Computed values

Compound & Symmetry & System & Theory & Remark & Result \\
\hline
initially clean Al(100) after adsorption of 9.4 I atoms per nm² & - & 1.27 nm^2 surface supercell & r2SCAN+rVV10 & a rebuilt layer, which a real surface needn't reach; from a provisional projection & mean Al–Al back-bond ICOHP before modification (intact bonds, lifted surface Al bonded to 3 added I) -2.57 eV; ⟨ICOHP⟩ of intact backbonds to Al after modification (lifted surface Al bound to 3 added I) -2.67 eV \\
titanium nitride (TiN) & Fm$\bar{3}$m & Bi diffusing by the vacancy mechanism, replacing nitrogen, with a nitrogen-site vacancy as its partner & r²SCAN & this method missed its lab check & E$_a$ for diffusion at constant c$_v$ 2.70 eV \\
hexagonal lanthanum oxide & - & Al$_{\mathrm{La}}$ & DD-RSH-CAM & - & minimum Al–O interatomic distance in charge state +3 1.76 Å; off-centre displacement of the Al atom at charge +3 0.62 Å; minimum Al–O interatomic distance in charge state +2 1.75 Å; off-centre displacement of the Al atom at charge +2 0.63 Å; minimum Al–O interatomic distance in charge state 0 1.78 Å; off-centre displacement of the Al atom at charge 0 0.87 Å \\
perovskite BaTiO$_3$ with 1 Ti replaced by Sc and 1 O by F in a supercell of 8 formula units & - & most stable configuration found, fully relaxed cell, monoclinic Cm, pseudocubic a ≤ b ≤ c, monodomain, constant strain, T = 0 K & LDA & the same calculation in r2SCAN+rVV10 missed its lab check; seems to include a switch that may be irreversible; the cell is polar, so this may be a frozen ferroelectric's response & large-signal ε$_r$ (E ∥ b, ±1 MV/cm) 197; induced polarisation along the b axis at 1 MV/cm, in the stiffer sense 5.55 μC/cm²; dielectric energy density at 1 MV/cm applied in the less easily polarised sense of the b axis 2.52 J/cm³; field-induced polarization at 1 MV/cm along b in the softer sense 29.12 μC/cm²; ESD at 1 MV/cm along b (softer bias polarity) 3.93 J/cm³ \\
N2H4 adsorbed on Mo(110) precovered with 2.3 acac per nm² & - & 1.75 nm² cell, acac: acetylacetonate & optB88-vdW//rev-vdW-DF2 & the same calculation in rev-vdW-DF2 missed its lab check on clean surfaces; the layer has a lower arrangement that the search missed & chemisorption or physisorption energy (negative if bound) -1.81 eV \\
monoclinic ZrO2 & P21/c & C on O's site next to Cl on O's site, charge -2, spin 1/2, on the O site with 4 Zr at a mean 2.21 Å and the O site with 3 Zr at a mean 2.09 Å, about C1 symmetry, nucleus: O with 4 Zr at 2.15 to 2.28 Å, 3.75 Å from the atom with the most spin & HSE & the sign means little, as η is near 1 & ¹⁷O quadrupole coupling constant -0.47 MHz; quadrupole asymmetry parameter 0.98 \\
reaction NiCp(NO)* → Ni(NO)* + (Cp)* on Ni-terminated δ-Ni2Si(100) (axes b < a < c) precovered with 13.4 Si per nm² & - & cell cross-section 1.05 nm^2 & optB88-vdW//rev-vdW-DF2 & the same calculation in rev-vdW-DF2 missed its lab check on clean surfaces' barriers; an adsorbed state may be short-lived; the barrier may be too high, as the path starts above the reactants' lowest state; the surface itself rearranges; DFT didn't follow the whole path & forward activation barrier from the adsorbed reactant 1.61 eV \\
interstitial Cu inside the layer in free-standing monolayer 1T-PtSe2 & - & - & HSE & the same atoms are lower as another defect; such sites, shapes and spins missed their lab check & Bader partial charge on the Cu atom, cell charge 0 0.38 e; spin magnetic moment per supercell, charge state -1 0.0 μB; d$_{NN}$(Cu–Se), q = -1 2.32 Å; height of the Cu atom above the outermost atomic plane (q = -1) 0.37 Å; Bader partial charge on the Cu atom, cell charge -1 0.37 e \\
polar orthorhombic (Pca21) HfO2 with Ce on 12.5% of the cation sites & - & (111) film at -2% biaxial strain, one quasi-random Hf28Ce4O64 cell, uniform polarization reversal with oxygen crossing the cation planes, through Pbcm & HSE06 on r2SCAN+rVV10 geometries & not checked against measurements & switching barrier E$_b$ 176.3 meV per formula unit \\
hydroxylated ($\bar{1}$11) face of monoclinic-phase HfO$_2$ with singly coordinated OH at 2.3 nm⁻² and bridging OH at 2.3 nm⁻² & - & band of the skeletal bend at C bonded to C and two O (mixed with the skeletal bend at C bonded to C and three F; one mode per cell) at the reacting site after the step OH* + CF3COOH → O2CCF3* + H2O, supercell cross-section 1.3 nm² & r2SCAN+rVV10 & not checked against measurements; the product may have lower forms & infrared intensity per cell for polarization perpendicular to the surface 0.4 km/mol \\
amorphous 2:3:1 indium-gallium-zinc oxide & - & Ga atom (bonded to 5 O; 2.82 Å from the defect) at an O vacancy with one H 2.9 Å away (charge -1; as H on metal; the missing O was bonded to 1 In and 2 Ga; the metals nearest to the vacant site are Ga at 1.4 Å, Ga at 1.6 Å, In at 2.2 Å, Ga at 2.8 Å and Ga at 3.5 Å) & LAK on r2SCAN geometries & such values missed their lab check; a learned potential made the glass; metals trap two of the electrons, and in HSE06 such forms are almost never as stable as charge +1 & ⁷¹Ga quadrupole coupling C_Q (eQV_zz/h) -16.1 MHz \\
amorphous 3:2:1 indium-gallium-zinc oxide & - & O atom (bonded to 2 In, 1 Ga and 1 Zn; 3.15 Å from the defect) at an O vacancy (charge 0; the missing O was bonded to 2 In and 2 Ga; nearest metals Ga at 1.7 Å, Ga at 1.8 Å, In at 2.0 Å, In at 2.4 Å and In at 3.5 Å) & r²SCAN & such values missed their lab check; a learned potential made the glass; includes a lasting rearrangement of the glass & ¹⁷O quadrupolar coupling constant C_Q 2.77 MHz; η (EFG) 0.74 \\